A Cd substitutional on In (Cd_In) (9-fold site) in In3Sr2 (No. 12) (1 in every 18 substituted) was studied in SevenNet-0 (machine-learned potential), where its substitution energy E_sub equals 0.11 eV.
CuGe2La2Pd(11-20) (No. 187) (film thickness 6.4 Å) was studied in r2SCAN, where its nearest-neighbor distance averaged over all atoms equals 2.645 angstrom, its slab thickness d between the centres of the outermost atoms equals 4.640 angstrom and its minimum interatomic distance equals 2.367 angstrom.